First-principles data

HISS+SOC run on hexagonal RbZnP (rubidium zinc phosphide) (P6̄m2), (112̄0)-oriented surface, 10.1 Å thick film (remark: doubtful: it includes the strain energy of another functional's geometry) finished: surface energy σ = 0.5 J m-2
DFT (LDA) run on tetragonal NiSiP₂ (P4̄m2), neutral antisite Si on the P sublattice, cell size N_atoms = 32 finished: density of states within about 0.4 eV of the Fermi energy = 0.402 states/eV per atom
hybrid DFT (HSE06) run on SrAl12 (I4/mmm) finished: density of states within about 0.4 eV of the Fermi energy = 0.367 states/eV per atom
DFT (PBEsol) run on tetragonal Sc₈Ta intermetallic (I4/mmm), (001)-oriented surface, 4.5 Å thick film finished: work function Φ = 3.1 eV